Simulation summary

formula & space group & case & theory & remark & result \\
\hline
H-passivated 4H-SiC(000-1), one H on each outermost C, after 1.0 HCl per nm² have been taken up & - & 0.98 nm² cell & r2SCAN+rVV10 & a rebuilt layer, which a real surface needn't reach; on the hexagonally stacked one of this polytype's two terraces; this method missed its lab check on level shifts & valence band maximum of the slab's upper half relative to vacuum -4.84 eV; vacuum-referenced CBM projected on the upper half of the slab -1.92 eV \\
hydroxylated α-Al2O3(0001), with 15.3 bridging OH per nm² & - & band of the C-C stretch of CH2 bonded to C and Si (mixed with the rock of CH3 bonded to C; the higher in wavenumber of 2 such; one mode per cell) at the reacting site after the step O-H* + Si(nPr)Cl3 → O-Si(nPr)Cl2* + HCl, 1.4 nm² cell & rev-vdW-DF2 & such values missed their lab check in r2SCAN+rVV10; the product may have lower forms & vibrational frequency in the harmonic approximation 1063 cm^-1 \\
gas-phase abstraction Mo(PhEt)2 + OH → Mo(cyclo[C(CH2CH2)CHCHCHCHCH])(PhEt) + H2O & - & PhEt: ethylbenzene & r2SCAN-D4//ωB97X-D3(BJ) & the same calculation in ωB97M-V missed its lab check on transition metals' reaction enthalpies & enthalpy change from reactants to products at 298 K -75.4 kJ mol⁻¹ \\
C-type yttrium(III) oxide & - & (V_O–Al_Y) defect complex, in its lowest form at each charge & DD-r2SCAN & its two charges lie on unlike sites or axes; not checked against measurements & (+/0) defect level above the top of the valence band 5.34 eV; shift per unit pressure of the (+1/0) defect level measured from the valence band edge, ET − EV 39 meV/GPa; pressure coefficient of the (+1/0) transition level relative to the conduction band, as depth below the CBM -9 meV/GPa \\
antipolar orthorhombic (Pbca) ZrO2 with N on 3.12% of the anion sites and Cl on 3.12% of the anion sites & - & stress-free, Zr32O60N2Cl2 cell & DFT (PBEsol) & not checked against measurements & computed bandgap (counting any defect levels) 3.36 eV \\
(001) face of silicon (2×1 structure, rest of the surface covered with H) & - & band of the Si-B stretch of BH2 bonded to Ge and Si (one mode per cell) at the reacting site after the step BH3(g) → BH2* + H* (at the two atoms of one dimer (bare Si and bare Ge)), 2.4 nm² cell & rev-vdW-DF2 & not checked against measurements; other bonds also changed, which the equation doesn't show; the product may have lower forms & IR intensity per cell from the dynamic dipole normal to the surface 0.7 km/mol \\
Ga-Zn-O in the amorphous phase (Ga:Zn at. ratio 1:2) & - & O atom (neighbours Ga at 1.78 Å (which has 3 O), Zn at 1.94 Å (4 O), Zn at 2.05 Å (4 O); 2.56 Å from the defect) at an O vacancy (charge +2; the missing O was bonded to 1 Ga and 2 Zn; nearest metals Zn at 2.1 Å, Zn at 2.1 Å, Ga at 2.5 Å, Zn at 2.9 Å and Zn at 3.3 Å) & HSE06 on r2SCAN geometries & such values missed their lab check; a learned potential made the glass; includes a lasting rearrangement of the glass & ¹⁷O quadrupole coupling C_Q (eQV_zz/h) 3.86 MHz; quadrupole asymmetry parameter η 0.54 \\
scission of surface-bound CH3OH into surface-bound CH3 and OH on the Co/Si termination of CoSi2(110) & - & - & r2SCAN+rVV10//rev-vdW-DF2 & not checked against measurements & ΔrE for separately adsorbed species -1.49 eV \\
monoclinic zirconium oxide & P2_1/c & (H_i–Ta_Zr) defect complex, charge +1, spin 1/2, about C1 symmetry, nucleus: Zr with 7 O at 2.05 to 2.25 Å, 3.4 Å from the atom with the most spin & HSE06 hybrid DFT & hardly checked against measurements for such a metal; this charge is never the stable one; the isotropic part is numerically unsure by about 3 MHz; the isotropic part lacks core polarization & smallest-magnitude principal value of the ⁹¹Zr hyperfine tensor -11.5 MHz; ⁹¹Zr hyperfine interaction tensor eigenvalue of second-largest magnitude -12.6 MHz; ⁹¹Zr principal hyperfine coupling constant of largest magnitude -13.7 MHz \\
β-Si3N4(0001) (NH2: 6.0 nm⁻², NH: 6.0 nm⁻²) & - & band of the antisymmetric deformation of CH3 bonded to O (4 modes per cell) at the reacting site after the step N-H* + Si(nPr)(OMe)3 → N-Si(nPr)(OMe)2* + MeOH, 1.5 nm² cell & r2SCAN+rVV10 & such values missed their lab check in r2SCAN+rVV10; the product may have lower forms & lowest harmonic frequency in the band 1479 cm^-1; highest harmonic frequency in the band 1495 cm^-1 \\
WCl5 adsorbate on the clean (110) surface of tantalum & - & coverage 0.81 per nm², intact & r2SCAN+rVV10 & at best metastable, as a reacted form is lower in r2SCAN+rVV10 & net charge of the adsorbed species by Bader partitioning -2.66 e; work function change upon adsorption 0.15 eV; adsorbate spin magnetic moment from Hirshfeld partitioning (absolute value) 0.00 Bohr magnetons \\
zinc-blende GaP & F-43m & interstitial C, charge +1, 1 unpaired electron, no free-carrier scattering & r2SCAN + T-matrix and Boltzmann transport & this method missed its lab check on dopants that give free carriers; the defect's scattering is probably a little low; leaves out scattering by the defect's spin or reorientation & defect concentration for a 10% reduction in lattice thermal conductivity at 300 K 1.8e+18 cm⁻³; defect concentration for a 50% reduction in lattice thermal conductivity at 300 K 3.4e+19 cm⁻³ \\
aqueous [Hf(HPO4)2(OH)(H2O)2]⁻ & - & pentagonal bipyramidal, singlet, ligand bound by 4 phosphoryl O, protonated at phosphoryl O ×2; ligand, in any protonation state: phosphate & B3LYP-D4/C-PCM with no outer waters & - & O-H bond distance (most positive H) 0.972 Å; vibrational zero-point energy 304.2 kJ mol⁻¹; coordination number of hafnium 7 \\
zinc blende Si0.5Ge0.5 & - & point defect Ag_Si, an ordered alloy, net spin 2 μB at charge +1 and 1 μB at charge 0 & HSE06 hybrid DFT & the spin is unsure & mass-weighted displacement ΔQ between charge states +1 and 0 1.55 amu^½ Å; maximum atomic displacement between charge states +1 and 0 0.07 Å \\
amorphous In-Ga-Zn-O (In:Ga:Zn = 10:1:1) & - & O atom (bonded to 3 In and 1 Zn at 1.98 to 2.17 Å), defect-free, quenched sample 7 & r2SCAN with semicore states & such values missed their lab check; a learned potential made the glass & ¹⁷O quadrupole coupling C_Q (eQV_zz/h) 1.27 MHz \\
interstitial H in amorphous In-Si-Zn oxide (In:Si:Zn = 3:1:2) & - & 145-atom sample no. 1 & DD-PBE0 & a learned potential made the glass; the activation energy is too high, to judge by measurements on In-Ga-Zn oxides & effective long-range hopping barrier with the deepest site as energy zero, charge +1 1.28 eV \\
In-Zn-O in the amorphous phase (In:Zn at. ratio 1:1) & - & O atom (bonded to 3 In and 1 Zn; 3.10 Å from the defect) at an O vacancy holding two H (charge +2; as one H on metal and a hydroxyl; the missing O was bonded to 2 In and 2 Zn; nearest metals Zn at 1.9 Å, In at 2.1 Å, Zn at 2.6 Å, In at 3.0 Å and In at 3.6 Å) & r2SCAN meta-GGA & not checked against measurements; a learned potential made the glass; without the cell's charged background, about 0.2 eV higher per unit of positive charge; with the core hole its sign may differ & initial-state ΔBE(O 1s) vs. the O mean in the defect-free film 0.17 eV; initial-state O 1s core-level binding energy shift relative to the same atom in the defect-free structure -0.17 eV \\
Al3Ru2 & I4/mmm & self-supporting film (orientation (110), thickness 0.87 nm), 4 atomic layers, 300 K, current along [1-1-1] & PBEsol on rescaled r2SCAN geometries & not checked against measurements & Sharvin conductance per width GSh/W at a Fermi-level offset of -0.2 eV 5.43 G₀/nm; Sharvin conductance per width GSh/W at a Fermi-level offset of -0.1 eV 5.17 G₀/nm; Sharvin conductance per width GSh/W at a Fermi-level offset of +0.1 eV 4.96 G₀/nm; Sharvin conductance per width GSh/W at a Fermi-level offset of +0.2 eV 4.47 G₀/nm \\
tetragonal SrTiO3(001) with SrO termination, initially bare, after uptake of 5.0 HBr/nm² & - & reaction HBr(g) → HBr(surface, split or whole), 1.21 nm² cell & r2SCAN+rVV10 & not checked against measurements; a rebuilt layer, which a real surface needn't reach & mean differential reaction energy over the range from zero to this coverage -2.28 eV; mean ΔE_rxn from 2.5 nm⁻² up to this coverage -1.98 eV \\
atomic carbon adsorbed on the Si-terminated (10-12) surface of TaSi2 with 5.9 preadsorbed oxygen atoms per nm² & - & 1.53 nm² cell & r2SCAN+rVV10//rev-vdW-DF2 & the same calculation in rev-vdW-DF2 missed its lab check on clean surfaces; the surface itself rearranges & formation energy with CH4(g) and H2(g) as reference states 1.58 eV; shift in adsorption energy vs. the clean surface (positive if weaker) -0.51 eV \\
wurtzite-phase Al0.67Sc0.33N(0001) layer between two aluminum (111) contacts held at the same potential & - & 8 cation planes thick, ordered alloy with zigzag chains of the rarer cation, fcc Al strained to fit the film, abrupt single-domain model, polarized from bottom to top, with one N moved from the film's outermost layer into the electrode at the bottom interface, one per 55 Å², neutral cell & LDA on r2SCAN+rVV10 geometries & not checked against measurements; an electrode reconstructed & reaction energy for nitrogen transfer from the film into the electrode 1.67 eV \\
decomposition of Al(Me-amd)(CH3)2* to Al(CH3)2* + Me-amd* on the Al-terminated (10-11) face of Ni2Al3 & - & Me-amd: N,N'-dimethylacetamidinate & rev-vdW-DF2 & - & Al-N bond length in the transition state (breaking bond) 2.34 Å; magnitude of the TS imaginary frequency with the slab atoms held fixed 31 cm^-1; Bader charge on the adsorbate in the transition state (net) -0.91 e; ZPE(TS) − ZPE(reactant state) 0.01 eV \\
bare Ge(100) showing the p(2×2) buckled-dimer structure & - & reaction MgCp2 → Mg(C5H5)* + C5H5* (dissociative adsorption), 1.28 nm² cell & r2SCAN+rVV10 & - & ZPE correction to the forward barrier from an intermediate -0.04 eV; zero-point vibrational energy (ZPVE) correction to the TS energy, relative to the separated reactants -0.03 eV; zero-point energy correction to the adsorption energy before reaction 0.02 eV; ΔE_ZPE of the product state, referenced to the separated reactants -0.02 eV \\
quartz (silicon(IV) oxide) & P3_221 & (V_O–F_O) defect complex, net spin 1 μB at charge 0 and 0 μB at charge -1, in a metastable form at charge 0 & HSE06 hybrid DFT & it has rearranged away from the named sites & acceptor ionization energy (0/−) 4.31 eV; (0/−) defect level below the bottom of the conduction band 3.51 eV \\
unmodified palladium (111) & - & ordered monolayer of the amine C18H39N (R-NH2 → RNH2*, R = octadecyl), 4.36 molecules per nm², 2 per cell & r2SCAN+rVV10 on rev-vdW-DF2 geometries & not checked against measurements; r2SCAN+rVV10's magnetism here may be an artefact & monolayer formation energy per molecule from the uncoated substrate and the vapor (negative values favorable) -2.50 eV; φ (uncoated substrate) 5.34 eV \\
Ga-Zn-O in the amorphous phase (Ga:Zn at. ratio 2:1) & - & Ga atom (neighbours O at 1.83, 1.84 and 1.87 Å; H at 1.59 Å; nearest metal Ga at 2.90 Å; 1.59 Å from the defect) at an O vacancy holding one H (charge +1; as H on metal; the missing O was bonded to 2 Ga and 1 Zn; nearest metals Ga at 1.7 Å, Zn at 2.0 Å, Ga at 2.5 Å, Zn at 2.9 Å and Ga at 3.1 Å) & LAK ΔSCF on r2SCAN geometries & not checked against measurements; a learned potential made the glass; includes a lasting rearrangement of the glass; without the cell's charged background, about 0.2 eV higher per unit of positive charge & ΔBE(Ga 2p) relative to the Ga mean in the defect-free film -0.15 eV \\
reaction Ru(chd)(CO)3* → Ru(chd)(CO)2* + CO* on Ru(0001) precovered with 3.8 CO per nm² & - & 1.59 nm² cell, chd: 1,3-cyclohexadiene & RPBE//rev-vdW-DF2 & - & reaction barrier measured from the adsorbed reactant 0.07 eV; ETS relative to the gas-phase reactant -0.74 eV; transition-state energy relative to that on the clean surface, both referenced to the gas phase 0.32 eV \\
ZrO2 (polar orthorhombic, No. 29) doped with Zn and W on 6.25% and 6.25% of the cation sites respectively & - & stress-free, one quasi-random Zr28Zn2W2O64 cell, uniform polarization reversal through the tetragonal structure & DFT (PBEsol) & not checked against measurements & energy barrier for polarization reversal 26.7 meV per formula unit; energy of the switched state relative to the initial state, with the dopant sites unchanged -2.6 meV per formula unit; spontaneous polarisation along c, taken as half the switched charge 52.6 μC cm⁻² \\
amorphous Ga2O3 & - & Ga atom (bonded to 5 O at 1.87 to 1.99 Å), defect-free, quenched sample 8 & r2SCAN with semicore states & such values missed their lab check; a learned potential made the glass; the sign means little, as η is near 1 & ⁷¹Ga quadrupolar coupling constant C_Q 24.0 MHz \\
intermediate structure in the gas-phase conversion of RuCl2(CO)2 and SiH2Cl2 into RuH(SiHCl2)Cl2(CO)2 by oxidative addition & - & singlet, with both the old and the new bonds & r2SCAN-D4//ωB97X-D3(BJ) & not checked against measurements & ΔH(298 K) relative to separated reactants -66.4 kJ mol⁻¹ \\
RuO4 adsorbed on hydroxylated rutile SnO2(110), with 4.7 terminal OH and 4.7 bridging OH per nm² & - & coverage 0.78 per nm², intact & rev-vdW-DF2//r2SCAN+rVV10 & not checked against measurements; depends on the slab's thickness & electronic adsorption energy ΔE_ads, exothermic negative -0.34 eV \\
bare monoclinic HfO2(-111) & - & surface Hf atom (bonded to 6 O, and to O of the adsorbate; 1.4 Å below the adsorbate-free surface's top heavy atom; one of 2 alike) beside reacted EtCOOH (split into C3H5O2 (on Hf) and H (on O)), coverage 0.76 per nm² & PBEsol ΔSCF on r2SCAN+rVV10 geometries & its lab check passed, but had no case like this; its calibration, in a metal, may not carry over; other products may be lower; less sure for a transition metal in a compound & Hf 4f7/2 binding energy (referenced to the vacuum level of the adsorbate-free surface, calibrated to one measured line) 21.22 eV \\